Calculated properties

HSE run on Ca3Sn (space group P63/m), (10-11) surface, 12.4 Å film finished: work function = 3.2 eV
GGA-PBEsol run on Ti4MoBi (space group C2/m), (100) surface, 14.3 Å film finished: work function = 3.6 eV